{"compound": "NaLi5Sb2", "space_group": "P-4m2", "method": "r²SCAN", "ion-clamped dielectric constant": 8.57, "frequency of the lowest Γ-point optical mode [cm^-1]": -36, "highest Γ-point phonon frequency including LO–TO splitting [cm^-1]": 365}
{"compound": "AsCa₄Cl₅", "space_group": "No. 166", "method": "r²SCAN", "calculated Kane energy at the minimum direct band gap [eV]": 2.09}
{"compound": "C₃Cs₂O₉Sr₂", "space_group": "No. 199", "method": "GGA-PBEsol", "atomic volume [A^3/atom]": 15.6}
{"compound": "mercury(II) chromate (HgCrO₄)", "space_group": "No. 31", "method": "r2SCAN+rVV10", "formation energy from the elements [eV/atom]": -1.34}
{"compound": "antimony(III) oxychloride (SbOCl)", "space_group": "No. 62", "method": "HSE", "calculated band-gap energy [eV]": 3.18}
{"compound": "NbO₃Ra", "space_group": "No. 221", "method": "r²SCAN", "remark": "the magnetic order is undecided", "largest site-resolved magnetic moment [μB]": 0.07, "J_s [T]": 0.02, "absolute value of the spin polarization at E_F [%]": 3, "E(lowest non-FM order) − E(FM) [meV per magnetic atom]": 1}
{"compound": "niobium dioxychloride (NbO₂Cl)", "space_group": "No. 11", "method": "r2SCAN+rVV10", "density [g/cc]": 4.19, "energy above the convex hull of competing phases [meV atom⁻¹]": 11, "cohesive energy [eV/atom]": 5.97}
{"compound": "CuHg2SbF6", "space_group": "P-31m", "method": "r2SCAN+rVV10, from the optical spectrum", "free-carrier plasma frequency ω_p [eV]": 4.64}